First-principles data

Formula, Space group, System, Functional, Remark, Result
Mg₂ZnMoN₄, "I-42m, No. 121", absolute temperature 300 K, r²SCAN, -, lattice thermal conductivity 27 W/(m K); isotopically pure lattice thermal conductivity 28 W/(m K); lattice thermal conductivity in 100 nm grains 12 W/(m K); lattice thermal diffusivity 11 mm²/s; isochoric heat capacity 2.38 MJ/(m³ K); heat capacity weighted anharmonic linewidth percent of frequency 1.2
AgBi2O4, P4/ncc, -, r²SCAN, -, vibrational free energy (50 K) 48 meV/atom; vibrational free energy (100 K) 44 meV/atom; vibrational free energy (200 K) 28 meV/atom; vibrational free energy (298 K) 4 meV/atom; vibrational free energy (600 K) -112 meV/atom; vibrational free energy (1000 K) -322 meV/atom
CdO, R3m, electrons, HSE06 + spin-orbit coupling, -, highest power factor over relaxation time (300 K) 1.6 ×10¹⁰ W/(m K² s); highest power factor over relaxation time (600 K) 4.4 ×10¹⁰ W/(m K² s); highest power factor over relaxation time (900 K) 8.0 ×10¹⁰ W/(m K² s)
Gd₂MoO₃(SeO₃)₃, "P-1, No. 2", absolute temperature 300 K, r²SCAN, -, lattice thermal conductivity (a) 3.9 W/(m K); lattice thermal conductivity (b) 3.8 W/(m K); lattice thermal conductivity (c) 2.3 W/(m K)
Mg₃Au, "P-3c1, No. 165", -, r²SCAN, has imaginary modes; without LO-TO splitting, highest zone-center phonon frequency 317 cm⁻¹
Zr₅AlSn₃, "P6₃/mcm, No. 193", -, PBEsol + spin-orbit coupling, -, resistivity at 300 K 69.0 μΩ cm
BaAgAuSnSe₄, "C2, No. 5", -, r2SCAN+rVV10 and r2SCAN, signs depend on the cell's orientation, piezoelectric strain coefficient (d14) 17.7 pC/N; piezoelectric strain coefficient (d16) 21.7 pC/N; piezoelectric strain coefficient (d21) 4.7 pC/N; piezoelectric strain coefficient (d22) -4.1 pC/N; piezoelectric strain coefficient (d23) 0.6 pC/N; piezoelectric strain coefficient (d25) 8.1 pC/N
SrCa₈Sb₆, "R-3, No. 148", electrons in the conduction band, HSE06 + spin-orbit coupling, -, highest power factor over relaxation time (300 K) 12 ×10¹⁰ W/(m K² s); highest power factor over relaxation time (600 K) 27 ×10¹⁰ W/(m K² s); highest power factor over relaxation time (900 K) 38 ×10¹⁰ W/(m K² s)
Ga₂GeTe, "I-42d, No. 122", electrons in the conduction band, HSE06 + spin-orbit coupling, -, highest power factor over relaxation time (300 K) 17 ×10¹⁰ W/(m K² s); highest power factor over relaxation time (600 K) 58 ×10¹⁰ W/(m K² s); highest power factor over relaxation time (900 K) 110 ×10¹⁰ W/(m K² s)
SiTe, Cmc21, at 300 K, r2SCAN+rVV10, -, median speed (heat carriers along the worst direction) 1.2 km/s; median lifetime (heat carriers along the worst direction) 44 ps
CaLaFeTiO₆, "Pc, No. 7", absolute temperature 300 K, r2SCAN+U, -, lattice thermal conductivity 3.6 W/(m K); isotopically pure lattice thermal conductivity 3.6 W/(m K); lattice thermal conductivity in 100 nm grains 2.7 W/(m K); lattice thermal diffusivity 1.3 mm²/s; isochoric heat capacity 2.82 MJ/(m³ K); heat capacity weighted anharmonic linewidth percent of frequency 3.0
Ba2SiTe2S2, P21/m, at 600 K, r2SCAN+rVV10, -, frequency below which heat is carried in 100 nm grains (50%) 35 cm-1; frequency below which heat is carried in 100 nm grains (90%) 80 cm-1
LaNiIO6, P312, at 300 K, r²SCAN, -, median free path (heat carriers) 31 nm; median speed (heat carriers) 2.9 km/s; median lifetime (heat carriers) 10 ps
SrCaMgP₂, "Cmc2₁, No. 36", -, r2SCAN and r2SCAN+rVV10, -, largest Pockels coefficient 2.10 pm/V; largest n3r 39.0 pm/V; largest n3r over the permittivity along the field 2.48 pm/V
CaCuO₂, "P4/mmm, No. 123", -, HSE06, -, electronic permittivity 4.92; refractive index 2.22; birefringence 0.430; reflectance below the gap 0.143; electronic polarisability 6.29 Å³ per formula unit
TiPdPtAu, "I-4m2, No. 119", -, PBEsol + spin-orbit coupling, -, electron phonon coupling lambda 0.16; three lowest branches share of lambda 26 %; superconducting temperature 0.00 K; superconducting temperature anisotropic 0.00 K; Sommerfeld coefficient with phonon enhancement 4.1 mJ/(K² mol of formula units); states of both spins at Fermi level 0.38 per eV per atom